First-principles data

La2LiO6W in #14
functional: r2SCAN+U
cell volume per atom: 12.7 Å^3/atom